The removal of one surface atom as SiH(g) on slab of Si₀.₅Ge₀.₅(100)-(2×1) with each dimer atom's dangling bond saturated by one H and a further 1.6 O atoms adsorbed per nm² (1.23 nm² slab cell) was studied in RPBE//r²SCAN+rVV10 (remark: not checked against measurements; a rebuilt layer, which a real surface needn't reach; an upper bound; one random arrangement of the alloy), where its removal energy (at the easiest site found, with any ligands taken from the surface) equals 4.71 eV. Within RPBE//r²SCAN+rVV10, the removal of one surface atom as SiF3(g) on HF/Si(100) at a coverage of 6.8 HF per nm², starting from the clean p(2×2) buckled-dimer surface (1.18 nm² slab cell) (remark: not checked against measurements; a rebuilt layer, which a real surface needn't reach; an upper bound) is found to have a removal energy (at the easiest site found, with any ligands taken from the surface) of 2.71 eV.